Calculated properties

[r2SCAN+rVV10] Ti8Li2O17 (#12): magnetic moment = 0.00 μB/atom
[HSE06] K2O (potassium oxide) (#189): theoretical Eg (direct) = 3.55 eV
[r²SCAN] Re3Ta3Si2B (#189): formation enthalpy = -0.61 eV/atom
[HSE06] ScRbO2 (#166): theoretical Eg (direct) = 5.32 eV
[PBEsol] Al3Ga2Sc (#123): volume per atom = 16.6 Å3/atom
[r2SCAN+rVV10] Rb2ZnS2 (Ibam): volumetric mass density = 3.54 g/cm3, ΔE vs. competing phases = -49 meV atom⁻¹, cohesive energy per atom = 3.16 eV/atom
[a learned potential, harmonic, on a structure that the potential relaxed and DFT didn't] ZrWH8 (I-4), element: H: lowest zone-center optical phonon frequency (MLIP, imaginary shown as negative) = 113 cm^-1, ML-potential frequency of the top Gamma-point phonon excluding the LO shift = 1889 cm^-1, lowest phonon frequency at cell-doubling wavevectors from a machine-learning potential (negative if imaginary) = -94 cm^-1, most negative phonon frequency (MLIP, 0 if no imaginary modes) = -95 cm^-1, highest phonon frequency from a machine-learned interatomic potential = 1889 cm^-1
[r²SCAN] LiBO2 (lithium metaborate) (#122): strongest IR peak position (770–1250 cm⁻¹) = 855 cm^-1, fraction of the full-spectrum IR intensity in the strongest line between 770 and 1250 cm⁻¹ = 29 %, band strength A of the most intense infrared absorption within 770–1250 cm⁻¹ = 993 km/mol per formula unit, volume-normalized sum of IR mode intensities from 770 to 1250 cm⁻¹ = 84.02 km/mol per Å³
[r2SCAN, harmonic] ordered Hf0.5Ti0.5O2 (#35): min ω_opt(Γ) (r2SCAN, < 0 if imaginary) = 131 cm^-1, max. phonon frequency at q = 0 (r2SCAN, without NAC) = 821 cm^-1, ω_min at cell-doubling q-points (r2SCAN, negative if imaginary) = -11 cm^-1, r2SCAN imaginary soft-mode frequency (most negative value, 0 if none) = -11 cm^-1, highest r2SCAN phonon frequency = 836 cm^-1
[r2SCAN+rVV10] Na2Ni3As3 (P-6m2): volume per atom = 18.0 Å3/atom
[PBEsol, harmonic] Ba2NI (R-3m), element: Ba: lowest ω_opt(Γ) (PBEsol, negative if imaginary) = 48 cm^-1, GGA-PBEsol frequency of the top Gamma-point phonon excluding the LO shift = 332 cm^-1, minimum phonon wavenumber over wave vectors that double the unit cell (DFT-PBEsol, negative when imaginary) = 27 cm^-1, largest imaginary phonon frequency from PBEsol (shown as negative, 0 if none) = 0 cm^-1, upper edge of the PBEsol phonon spectrum = 385 cm^-1, average phonon frequency (PBEsol) = 111 cm^-1
[r2SCAN+D4] CuNbF6 (R-3): magnetic moment = 0.00 μB/atom
[r2SCAN+rVV10 with independent particles and HSE06's gap, at long wavelengths] SrSbBr2F5 (#2): static birefringence Δn (IPA) = 0.617, static refractive index in the independent-particle approximation = 1.94
[r2SCAN+rVV10] CdTl2Se2 (#122): volume per atom = 29.7 Å3/atom
[HSE06] ordered In0.5Al0.5O (#198): theoretical band-gap energy = 2.19 eV
[r2SCAN+rVV10] K3TaTe2Se2 (Fmm2): volumetric mass density = 4.20 g/cm3, ΔE vs. competing phases = 3 meV atom⁻¹, cohesive energy per atom = 3.81 eV/atom
[r²SCAN] MoTe4I (#2): electron band mass = 0.41 mₑ
[r2SCAN, from the Fermi surface] YRuSi (P4/nmm): mean plasma energy ħω_p = 3.45 eV
[HSE06] TaOCl2 (tantalum oxide dichloride) (#12): theoretical Eg (direct) = 1.93 eV, theoretical energy gap including spin-orbit interaction = 1.82 eV
[r2SCAN+rVV10, averaged at 300 K] ordered Ba0.25Ca0.75Te (#194): avg. mh* = 0.44 mₑ
[r2SCAN+rVV10] Na2ZnSnSe4 (C2): hot-electron cooling rate via polar phonon emission = 1.246 eV/ps, Fröhlich phonon emission time of a hot electron = 12.7 fs, hot-electron effective mass = 0.327 mₑ, hot-hole cooling rate due to polar phonons = 2.345 eV/ps, hot-hole Fröhlich scattering time for phonon emission = 6.8 fs, hot-hole effective mass mh* = 0.897 mₑ
[PBEsol with the coupling to phonons] Sn2In5Ca (#139): Sommerfeld coefficient = 20.77 mJ/(mol K²)
[G0W0 with spin-orbit coupling] Ba4Sb2O (#107): theoretical band-gap energy = 1.38 eV
[r2SCAN+D4] GeSiAsH (#62): volumetric mass density = 3.75 g/cm3, ΔE vs. competing phases = 56 meV atom⁻¹
[r²SCAN] CsRh2Sb2 (I4/mmm): electrical resistivity at 300 K = 28.1 μΩ-cm
[r2SCAN+rVV10] Na5C2N7 (#2): magnetic moment = 0.00 μB/atom
[HSE06] Ta2ThCaO8 (#5): theoretical Eg (direct) = 5.97 eV
[r²SCAN] WTiB2 (#38): formation enthalpy = -0.82 eV/atom
[PBE] Sn4IrTc (#123): magnetic moment = 0.00 μB/atom
[r²SCAN] Sn2Ba6C (#225): formation enthalpy = -0.39 eV/atom
[r²SCAN] fluorite-type palladium dihydride: volumetric mass density = 8.20 g/cm3, ΔE vs. competing phases = 128 meV atom⁻¹, electronic DOS g(EF) = 0.03 per eV per atom
[r²SCAN] PbMgC2O6 (#155): highest zone-centre vibrational wavenumber excluding the longitudinal-optical (LO) shift = 1453 cm^-1, dominant Raman peak position (120–400 cm⁻¹ window) = 259 cm^-1, Raman scattering efficiency of the strongest peak in the 120–400 cm⁻¹ range = 21.7 10⁻⁹ per cm and steradian, total Raman scattering efficiency in the 120–400 cm⁻¹ range (excluding LO modes) = 50.0 10⁻⁹ per cm and steradian, Raman area ratio A_peak/A_total (strongest peak within 120–400 cm⁻¹ over full spectrum) = 7 %